Calculated properties

| formula | system | functional | remark | C_Q (e²qQ/h) of ⁶⁷Zn [MHz] |
|---|---|---|---|---|
| amorphous InGaZnO4 of low density (5.24 g/cm³) | Zn atom (bonded to 4 O; 2.45 Å from the defect) at interstitial H (charge -1; as H on metal; nearest metals In at 1.8 Å, Zn at 2.0 Å, Zn at 2.4 Å, Zn at 2.5 Å and In at 3.2 Å) | HSE06 on r2SCAN geometries | such values missed their lab check; a learned potential made the glass; usually not the lowest form at this charge | 22.6 |